HSE06-D3(BJ)//r2SCAN+rVV10 predicts that the reaction La* + 3 F* + 2 Al(CH3)3(g) → La vacancy + LaF(CH3)2(g) + 2 AlF(CH3)2(g) at a top La atom (originally bonded to 9 F) on LaF3(0001) slab (1.33 nm² supercell) (remark: r2SCAN+rVV10 missed its lab check on which materials etch) has an overall reaction energy per removed atom of 7.29 eV.
RPBE//r2SCAN+rVV10 predicts that the etch reaction Ag(s) + HI(g) + PMe3(g) → AgI(PMe3)(g) + 0.5 H2(g) of Ag(s) (Fm-3m) (remark: only r2SCAN+rVV10 has a lab check's verdict) has an overall reaction energy per removed atom of -0.90 eV.
HSE06-D3(BJ)//r2SCAN+rVV10 predicts that the reaction Ga* + 3 F* + PMe3(g) → Ga vacancy + GaF3(PMe3)(g) at a top Ga atom (originally bonded to 5 F) on GaF3(01-12) at its fivefold site (2.01 nm² cell) (remark: not checked against measurements) has an overall reaction energy per removed atom of 2.44 eV.
ωB97M-V//r2SCAN+rVV10 predicts that the reaction Hf* + 4 F* + 3 H2(g) → Hf vacancy + HfH3F(g) + 3 HF(g) at a top Hf atom (originally bonded to 6 F) on amorphous HfF4 (1.39 nm² cell) (remark: r2SCAN+rVV10 missed its lab check on which materials etch; one site of one small amorphous model) has an overall reaction energy per removed atom of 9.59 eV.
RPBE//r2SCAN+rVV10 predicts that the reaction Hf* + 4 F* + 2 HNMe2(g) → Hf vacancy + HfF2(NMe2)2(g) + 2 HF(g) at a top Hf atom (originally bonded to 6 F) on HfF4(100) (1.52 nm² cell) (remark: r2SCAN+rVV10 missed its lab check on which materials etch) has an overall reaction energy per removed atom of 3.24 eV.
r2SCAN+rVV10 predicts that the reaction Sn* + 4 F* + CH4(g) → Sn vacancy + SnF3(CH3)(g) + HF(g) at a top Sn atom (originally bonded to 6 F) on SnF4(001) slab (1.65 nm² supercell) (remark: this method missed its lab check on which materials etch) has an overall reaction energy per removed atom of 4.87 eV.
rev-vdW-DF2//r2SCAN+rVV10 gives the etch reaction MgF2(s) + Hhfac(g) → MgF(hfac)(g) + HF(g) of bulk solid MgF2 (P42/mnm) (remark: only r2SCAN+rVV10 has a lab check's verdict) an overall reaction energy per removed atom of 3.03 eV.
rev-vdW-DF2//r2SCAN+rVV10 predicts that the reaction Al* + 3 F* + 2 Al(CH3)3(g) → Al vacancy + 3 AlF(CH3)2(g) at a top Al atom (originally bonded to 5 F) on α-AlF3(11-20) slab (1.39 nm² supercell) (remark: r2SCAN+rVV10 missed its lab check on which materials etch) has an overall reaction energy per removed atom of 2.95 eV.
rev-vdW-DF2//r2SCAN+rVV10 predicts that the reaction Cu* + 2 HCl(g) + TMEDA(g) → CuCl2(TMEDA)(g) + H2(g) (TMEDA = tetramethylethylenediamine) at the added Cu atom (originally bonded to 3 Cu) on Cu(111) with an adatom (1.37 nm² cell) (remark: not checked against measurements) has an overall reaction energy per removed atom of -1.11 eV.
HSE06-D3(BJ)//r2SCAN+rVV10 gives the reaction Hf* + 4 F* + 2 PMe3(g) → Hf vacancy + HfF4(PMe3)2(g) at a top Hf atom (originally bonded to already come out onto the surface, 6.3 Å from its site, and has 6 F) on fluorinated monoclinic HfO2(-111), with 18.3 F per nm² (in a rebuilt form of the surface, 1.31 nm² cell) (remark: not checked against measurements; the surface has many rebuilt forms, and lower ones may exist; the surface is metastable, as it has a lower form) an overall reaction energy per removed atom of 0.91 eV.
HSE06-D3(BJ)//r2SCAN+rVV10 predicts that the reaction Hf* + 4 F* + PMe3(g) → Hf vacancy + HfF4(PMe3)(g) at a top Hf atom (originally bonded to 5 F and 1 O) on amorphous HfO2 with 6.7 F per nm² (1.19 nm² cell) (remark: not checked against measurements; one patch of a glass that a learned potential made; the surface is metastable, as it has a lower form) has an overall reaction energy per removed atom of 3.01 eV.
HSE06-D3(BJ)//r2SCAN+rVV10 predicts that the reaction Zn* + 2 F* + 2 SiCl4(g) → Zn vacancy + ZnCl2(g) + 2 SiFCl3(g) at a top Zn atom (originally bonded to 4 F and 1 O) on fluorinated wurtzite ZnO (10-10) surface with an F coverage of 11.9 nm⁻² (1.34 nm² supercell) (remark: r2SCAN+rVV10 missed its lab check on which materials etch; the surface is metastable, as it has a lower form) has an overall reaction energy per removed atom of 0.27 eV.
RPBE//r2SCAN+rVV10 gives the etch reaction NiCl2(s) + PEt3(g) → NiCl2(PEt3)(g) of bulk solid NiCl2 (R-3m) (remark: only r2SCAN+rVV10 has a lab check's verdict; a structure isn't fully relaxed; another spin state is close in energy) an overall reaction energy per removed atom of -0.52 eV.
r2SCAN+rVV10 predicts that the reaction Li* + F* + Hacac(g) → Li vacancy + Li(acac)(g) + HF(g) at a top Li atom (originally bonded to 5 F) on LiF(100) slab (1.18 nm² supercell) (remark: this method missed its lab check on which materials etch) has an overall reaction energy per removed atom of 3.47 eV.
HSE06-D3(BJ)//r2SCAN+rVV10 predicts that the reaction Sn* + 4 F* + 2 SiCl4(g) → Sn vacancy + SnF2Cl2(g) + 2 SiFCl3(g) at a top Sn atom (originally bonded to 5 O and 1 F) on surface-fluorinated rutile-type SnO2(110) with an areal F density of 9.3 nm⁻² (1.29 nm² supercell) (remark: r2SCAN+rVV10 missed its lab check on which materials etch; sensitive to the slab's thickness) has an overall reaction energy per removed atom of 3.91 eV.
HSE06-D3(BJ)//r2SCAN+rVV10 predicts that the reaction Al* + 3 HCl(g) + TMEDA(g) → Al vacancy holding 3 H + AlCl3(TMEDA)(g) (TMEDA = tetramethylethylenediamine) at a top Al atom (originally bonded to 3 O) on bare (0001) surface of α-Al2O3 (1.37 nm² supercell) (remark: not checked against measurements) has an overall reaction energy per removed atom of -3.05 eV.
r2SCAN+rVV10 predicts that the reaction Zr* + 4 F* + 3 Zn(C2H5)2(g) → ZrF(C2H5)3(g) + 3 ZnF(C2H5)(g) at the added Zr atom (originally bonded to 6 F) on β-ZrF4(100) with one extra ZrF4 unit (1.54 nm² supercell) (remark: this method missed its lab check on which materials etch) has an overall reaction energy per removed atom of 5.68 eV.
RPBE//r2SCAN+rVV10 predicts that the reaction La* + 3 Cl* + 2 Hacac(g) → La vacancy + LaCl(acac)2(g) + 2 HCl(g) at a top La atom (originally bonded to 8 Cl) on LaCl3(10-10) slab (1.96 nm² supercell) (remark: r2SCAN+rVV10 missed its lab check on which materials etch) has an overall reaction energy per removed atom of 1.68 eV.
rev-vdW-DF2//r2SCAN+rVV10 gives the etch reaction TiO2(s) + 4 Hhfac(g) → Ti(hfac)4(g) + 2 H2O(g) of bulk solid TiO2 (P42/mnm) (remark: only r2SCAN+rVV10 has a lab check's verdict) an overall reaction energy per removed atom of 0.08 eV.
rev-vdW-DF2//r2SCAN+rVV10 gives the reaction Cu* + 2 Cl* + en(g) → Cu vacancy + CuCl2(en)(g) (en = ethylenediamine) at a top Cu atom (originally bonded to 4 Cl) on CuCl2(001) slab (1.67 nm² supercell) (remark: not checked against measurements; a lower magnetic state may exist; its electronic state is in doubt) an overall reaction energy per removed atom of 1.23 eV.
r2SCAN+rVV10 gives the etch reaction MgO(s) + 2 CH3COOH(g) → Mg(CH3COO)2(g) + H2O(g) of bulk solid MgO (Fm-3m) an overall reaction energy per removed atom of 1.00 eV.
r2SCAN+rVV10 predicts that the etch reaction ZnCl2(s) + 2 C2H6(g) → Zn(C2H5)2(g) + 2 HCl(g) of bulk solid ZnCl2 (Pna21) has an overall reaction energy per removed atom of 4.96 eV.
HSE06-D3(BJ)//r2SCAN+rVV10 gives the reaction Y* + 3 F* + C2H6(g) → Y vacancy + YF2(C2H5)(g) + HF(g) at a top Y atom (originally bonded to 8 F) on YF3(010) slab (1.66 nm² supercell) (remark: r2SCAN+rVV10 missed its lab check on which materials etch) an overall reaction energy per removed atom of 8.58 eV.
ωB97M-V//r2SCAN+rVV10 predicts that the etch reaction MgCl2(s) + CF3COOH(g) → MgCl(CF3COO)(g) + HCl(g) of bulk MgCl2 (R-3m) (remark: only r2SCAN+rVV10 has a lab check's verdict) has an overall reaction energy per removed atom of 2.49 eV.
HSE06-D3(BJ)//r2SCAN+rVV10 predicts that the etch reaction ZnF2(s) + C2H6(g) → ZnF(C2H5)(g) + HF(g) of bulk solid ZnF2 (P42/mnm) (remark: only r2SCAN+rVV10 has a lab check's verdict) has an overall reaction energy per removed atom of 3.23 eV.
r2SCAN+rVV10 predicts that the reaction Sr* + 2 F* + 2 H(Me2amd)(g) → Sr vacancy + Sr(Me2amd)2(g) + 2 HF(g) (Me2amd = N,N'-dimethylacetamidinate) at a top Sr atom (originally bonded to 7 F) on SrF2(111) slab (1.29 nm² supercell) (remark: this method missed its lab check on which materials etch) has an overall reaction energy per removed atom of 7.64 eV.
RPBE//r2SCAN+rVV10 predicts that the etch reaction Ru(s) + 2 HCl(g) + 2 CO(g) → RuCl2(CO)2(g) + H2(g) of Ru(s) (P63/mmc) (remark: only r2SCAN+rVV10 has a lab check's verdict) has an overall reaction energy per removed atom of -0.87 eV.
ωB97M-V//r2SCAN+rVV10 predicts that the etch reaction 1/2 In2O3(s) + 3 HCl(g) + CH3CN(g) → InCl3(CH3CN)(g) + 1.5 H2O(g) of bulk solid In2O3 (Ia-3) (remark: only r2SCAN+rVV10 has a lab check's verdict; the last uptake includes an O atom's return to its site) has an overall reaction energy per removed atom of -1.09 eV.
RPBE//r2SCAN+rVV10 gives the reaction Ir* + 2 Hacac(g) → Ir(acac)2(g) + H2(g) at the added Ir atom (originally bonded to 3 Ir) on Ir(111) with an adatom (1.59 nm² supercell) (remark: not checked against measurements; its electronic state is in doubt) an overall reaction energy per removed atom of 0.81 eV.
rev-vdW-DF2//r2SCAN+rVV10 gives the reaction Sc* + 3 F* + Ga(NMe2)3(g) → Sc vacancy + ScF2(NMe2)(g) + GaF(NMe2)2(g) at a top Sc atom (originally bonded to 5 F) on ScF3(100) at its fivefold site (1.62 nm² cell) (remark: r2SCAN+rVV10 missed its lab check on which materials etch; the vacancy's form may be peculiar to r2SCAN+rVV10) an overall reaction energy per removed atom of 5.51 eV.
RPBE//r2SCAN+rVV10 predicts that the etch reaction CaF2(s) + NH3(g) → CaF2(NH3)(g) of bulk CaF2 (Fm-3m) (remark: only r2SCAN+rVV10 has a lab check's verdict) has an overall reaction energy per removed atom of 2.43 eV.